First-principles data

Br6Cs2Ti (Fm-3m) | PBEsol | formation energy: -1.7 eV atom⁻¹ [lab value: formation enthalpy -1553 kJ/mol]
BaBrCa2I5 (Cm) | r²SCAN | mean nearest-neighbour (NN) distance of bromine for a coordination number of 3: 3.020 Å | mean nearest-neighbour (NN) distance of iodine for a coordination number of 3: 3.249 Å